Compound, Symmetry, System, Method, Remark, Result
Nb3TiCN3, #123, +1% biaxial strain in the (001) plane, DFT (r2SCAN), -, strain perpendicular to the (001) plane -0.706 %
ordered NiGe0.5Si0.5, #26, -, DFT (PBEsol), -, V/N 12 A^3/atom
GaAl2BNAs3, #38, -, SevenNet-0 (machine-learned potential), without LO-TO splitting, highest Γ-point phonon frequency 607 cm-1
Mg2CaSb2, #164, +2.4% uniaxial strain along [1-100], DFT (PBE), -, harmonic average of the effective mass of holes over crystal directions 0.204 m_0; total energy per atom referenced to zero strain 3.297 meV/atom; axial stress under uniaxial loading (tensile positive) 1.535 GPa